Computed values

Task: estimate the MACE-MPA-0 (machine-learned potential) result for Pt₃Ru₅ [P6̄m2] (-2% biaxial strain in the (0001) plane).
Answer: V/N 14.2 Å³/atom

Q: What does PET-OMAD-S (machine-learned potential) give for ordered Ge₀.₇₅Si₀.₂₅ [P3m1] (+2.4% uniaxial strain along [1-100])?
A: The V/N is 22.2 Å³/atom.